Within r2SCAN meta-GGA, the Ta_Hf–Mg_Hf pair in monoclinic hafnium oxide (space group No. 14) (in its lowest form at each charge) (remark: the pair may not be bound; the supercell may bias an open shell's anisotropy; not checked against measurements) is found to have a dΔE_f/dε for (001) in-plane biaxial strain (positive in tension), q = -3, ε_F = 0 at the VBM of -77 meV/% and a dE^f/dε under [100] uniaxial tension, charge state -3, E_F = E_V of -147 meV/%.